Q: What does r2SCAN+rVV10 give for HgCd3S4 (Pmn21)?
A: The energy offset between the first and second valence bands is 0.00 eV.

Task: estimate the r2SCAN+rVV10 result for C9H16B10N2 (P-1).
Answer: energy offset between the first and second valence bands 0.00 eV

Q: What does r²SCAN give for N₂SiSr (C2/c, no. 15)?
A: The energy offset between the first and second valence bands is 0.00 eV.

Q: What does r2SCAN+rVV10 give for TlCu2IBr2 (P21/m)?
A: The energy offset between the first and second valence bands is 0.01 eV.

Task: estimate the r2SCAN+rVV10 result for Br₆CdLiY (P-31c, no. 163).
Answer: energy offset between the first and second valence bands 0.03 eV

Task: estimate the r2SCAN+rVV10 result for O₂Pa₂S₂Se (R-3m, no. 166).
Answer: energy offset between the first and second valence bands 0.00 eV

Task: estimate the r²SCAN result for BiCaCuS₃ (P2₁/m, no. 11).
Answer: energy offset between the first and second valence bands 0.16 eV

Q: What does r²SCAN give for K3Mg2SbO6 (C2/m)?
A: The energy offset between the first and second valence bands is 0.00 eV.

Q: What does r²SCAN give for H₇K₃Si (C2/m, no. 12)?
A: The energy offset between the first and second valence bands is 0.67 eV.

Task: estimate the r²SCAN result for Ir₂Na₂PtS₆ (C2/m, no. 12).
Answer: energy offset between the first and second valence bands 0.15 eV

Q: What does r²SCAN give for Ba3(BO3)2 (C2/m)?
A: The energy offset between the first and second valence bands is 0.13 eV.

Q: What does r²SCAN give for O₈Pt₃Sr₂ (C2/m, no. 12)?
A: The energy offset between the first and second valence bands is 0.23 eV.